r2SCAN+U gives Li2Co5AlO8 (Immm, no. 71) a maximum magnetic moment on an individual atom of 2.98 μB, a magnetization of 0.32 T and an energetic preference for ferromagnetism over the lowest-lying alternative ordering of -74 meV per magnetic atom.

As measured, ZnTiO3 (R-3) has a band gap of 3.1 eV. DFT-HSE06 predicts that ecandrewsite (ZnTiO3) has a theoretical energy gap of 4.76 eV.

DFT-r2SCAN predicts that LiBiO3 (R-3, no. 148) has an ion-clamped dielectric constant of 4.48, a frequency of the lowest-lying optical mode of 91 cm⁻¹, a maximum zone-center phonon frequency with LO-TO splitting of 602 cm⁻¹ and a Li vibrational wavenumber (in phase with its own images) of 278 cm⁻¹.

DFT-r2SCAN predicts that CaSc2S4 (Pnma, no. 62) has a formation enthalpy of -2.28 eV atom⁻¹.

r2SCAN, of the electrons alone, at long wavelengths predicts that PbGe2Br3Cl3 (P1, no. 1) has a n of 2.099 and a birefringence Δn of 0.281.

DFT-r2SCAN gives NaTaO2 (P-6m2, no. 187) a net magnetization of 0.00 μB per atom.

DFT-r2SCAN gives La2ZnSi3O10 (P-1) a static dielectric constant κ of 17.7.

When Bi2S3 (orthorhombic, Pnma) is measured, the band gap is 1.3 eV. derived from HSE06 and from r2SCAN's bands fitted to HSE06's (with spin-orbit coupling) predicts that Bi2S3 (P63mc, no. 186) (temperature: 300, bands: hse06, carriers: electrons, doping: 19) has a theoretical energy gap including spin-orbit interaction of 0.71 eV.

r2SCAN+rVV10 gives K2TlInTe4 (I-42m, no. 121) a theoretical energy gap of 0.64 eV.

r2SCAN+rVV10 gives TlSr2AsTe4 (Cm, no. 8) a theoretical energy gap of 1.07 eV.

DFT-PBEsol predicts that 2H-NbS2 (wavelength: 633, thickness: 10) has a smallest eigenvalue of the plasma frequency tensor of 2.53 eV, a second-highest principal plasma energy divided by the highest of 1, a reflectance (633 nm) of 25 %, a plasmonic FOM (−Re ε/Im ε) at 633 nm of 0.00, a CIE 1976 lightness (L*) of 61 and an a* (+ red, − green) of -1.

the Bethe-Salpeter equation (on r2SCAN's bands, from G0W0's gap) predicts that GeS2 (I-42d) (gap: G0W0) has a theoretical optical gap (first bright exciton, based on the G₀W₀ band gap) of 3.72 eV.

r2SCAN+rVV10 predicts that BaMgSe2 (Cmc21, no. 36) has a volumetric mass density of 4.14 g cm⁻³, an energy above the lowest-energy combination of other phases of 130 meV/atom and a cohesive energy per atom of 4.17 eV atom⁻¹.

DFT-r2SCAN gives InTa2S4 (Pmm2) a formation enthalpy of -1.09 eV atom⁻¹.

r2SCAN+rVV10 predicts that RbSbSe2 (C2/c) has a theoretical energy gap of 1.57 eV.

DFT-r2SCAN gives ordered K0.5Na0.5SnBr3 (R3, no. 146) a net magnetization of 0.00 μB per atom.

r2SCAN+rVV10 gives CuHf2Te6 (Pm, no. 6) a volumetric mass density of 8.17 g cm⁻³, an energy above the lowest-energy combination of other phases of 56 meV/atom, a cohesive energy per atom of 4.24 eV atom⁻¹ and an electronic DOS g(E_F) of 0.14 per eV per atom.

DFT-r2SCAN predicts that La3Y3Ir2 (P21/m, no. 11) has a volumetric mass density of 7.49 g cm⁻³, an energy above the lowest-energy combination of other phases of 27 meV/atom, a cohesive energy per atom of 5.35 eV atom⁻¹ and an electronic DOS g(E_F) of 1.05 per eV per atom.

DD-r2SCANH with spin-orbit coupling gives NaCa2IO6 (P21/c) an energy by which the lowest direct gap exceeds the band gap with the DD-r2SCANH functional of 0.14 eV.

Boltzmann equation in PET-MAD, on a structure that the potential relaxed and DFT didn't predicts that Be5As6 (I-4m2, no. 119) (temperature: 300) has a κ_C/(κ_P + κ_C) at room temperature (phonon BTE, ML potential) of 1 %, a relative contribution of four-phonon processes to the scattering of heat-carrying modes at room temperature, from the Boltzmann transport equation with a machine-learned potential of 16 % and a phonon mean free path at 50% cumulative lattice thermal conductivity at room temperature (BTE, machine-learning potential) of 47.7 nm.

linear response in PBEsol predicts that ScZrMoAl3 (R-3m, no. 166) has an electron-phonon coupling constant λ of 0.35.

DFT-r2SCAN predicts that Ruddlesden-Popper Sr2TiO4 (I4/mmm) has a theoretical Kane energy E_P of the lowest direct interband transition of 0.00 eV.

DFT-r2SCAN predicts that Cs3GaF6 (I4/m) has a net magnetization of 0.00 μB per atom.

Measurements on LaAs2 (high-temperature LaAs2 type (above 750 C), C2/c) find a density of 6.389 g/cm³ (B2/b setting, gamma = 135.16 deg, X-ray diffraction). r2SCAN+rVV10 predicts that LaAs2 (P1) has a volumetric mass density of 6.35 g cm⁻³, an energy above the lowest-energy combination of other phases of 6 meV/atom and a cohesive energy per atom of 4.70 eV atom⁻¹.